Calculated properties

Compound; Case; Functional; Remark; Result
gaseous YI2; name: yttrium diiodide; CCSD(T)//ωB97X-D3(BJ); "not checked against measurements; probably a little low, as the bonds to iodine come out too short"; "vertical electron affinity 1.64 eV; anion vertical detachment energy 1.79 eV"
gaseous W(CO)5(NCMe); name: (acetonitrile)pentacarbonyltungsten; ωB97M-V//ωB97X-D3(BJ); not checked against measurements; "vertical electron affinity 0.06 eV; adiabatic electron affinity (the anion is in loosely held pieces) 0.97 eV; anion vertical detachment energy (the anion is in loosely held pieces) 2.68 eV"
gaseous MoCp(CO)3; name: tricarbonyl(cyclopentadienyl)molybdenum; B2GP-PLYP-D3(BJ)//ωB97X-D3(BJ); not checked against measurements; "vertical electron affinity 2.34 eV; adiabatic electron affinity 2.71 eV; anion vertical detachment energy 3.03 eV"
gaseous Co(C2Me2)(CO)(NO); name: (2-butyne)(carbonyl)(nitrosyl)cobalt; PBE0-D3(BJ)//ωB97X-D3(BJ); "not checked against measurements; the double hybrid and the other functionals disagree"; "vertical electron affinity 0.41 eV; adiabatic electron affinity 0.64 eV"
gaseous IrCl2(OH); name: dichloro(hydroxo)iridium; B2GP-PLYP-D3(BJ)//ωB97X-D3(BJ); "not checked against measurements; a ground state's spin is unsure; spin-contaminated"; vertical electron affinity 2.01 eV
gaseous Si(SiH3)2; name: bis(silyl)silicon; r2SCAN-D4//ωB97X-D3(BJ); not checked against measurements; "vertical electron affinity 2.01 eV; adiabatic electron affinity 2.30 eV; anion vertical detachment energy 2.46 eV"
gaseous CdO; name: cadmium monoxide; CCSD(T)//ωB97X-D3(BJ); "not checked against measurements; not a one-electron transition, so may not be a spectrum's first strong band; the neutral has a lower form"; vertical electron affinity 2.26 eV
gaseous NbH; name: niobium monohydride; B2GP-PLYP-D3(BJ)//ωB97X-D3(BJ); "not checked against measurements; spin-contaminated"; vertical electron affinity 0.60 eV
gaseous IrF3(OH); name: trifluoro(hydroxo)iridium; r2SCAN-D4//ωB97X-D3(BJ); not checked against measurements; "vertical electron affinity 3.04 eV; adiabatic electron affinity 3.39 eV; anion vertical detachment energy 3.69 eV"
gaseous CoCl(CO); name: carbonylchlorocobalt; ωB97M-V//ωB97X-D3(BJ); "not checked against measurements; the double hybrid and the other functionals disagree; spin-contaminated"; vertical electron affinity 1.38 eV
gaseous Co(EtCp); name: (ethylcyclopentadienyl)cobalt; CCSD(T)//ωB97X-D3(BJ); not checked against measurements; "vertical electron affinity 0.87 eV; adiabatic electron affinity 0.84 eV; anion vertical detachment energy 0.96 eV"
gaseous RhOBr2; name: dibromooxorhodium; ωB97M-V//ωB97X-D3(BJ); "not checked against measurements; spin-contaminated"; vertical electron affinity 3.12 eV
gaseous MoCp(CO)(NO); name: carbonyl(cyclopentadienyl)(nitrosyl)molybdenum; B2GP-PLYP-D3(BJ)//ωB97X-D3(BJ); "not checked against measurements; spin-contaminated"; "vertical electron affinity 0.64 eV; adiabatic electron affinity 1.04 eV; anion vertical detachment energy 2.32 eV"
gaseous CuH(acac); name: (acetylacetonato)hydridocopper; B2GP-PLYP-D3(BJ)//ωB97X-D3(BJ); "not checked against measurements; the double hybrid and the other functionals disagree"; "vertical electron affinity 2.16 eV; adiabatic electron affinity 2.55 eV; anion vertical detachment energy 3.23 eV"
gaseous MoCp(CO)2; name: dicarbonyl(cyclopentadienyl)molybdenum; ωB97M-V//ωB97X-D3(BJ); not checked against measurements; "vertical electron affinity 1.25 eV; adiabatic electron affinity 1.45 eV; anion vertical detachment energy 1.81 eV"
gaseous Mo(EtCp)(CO); name: carbonyl(ethylcyclopentadienyl)molybdenum; PBE0-D3(BJ)//ωB97X-D3(BJ); not checked against measurements; vertical electron affinity 0.60 eV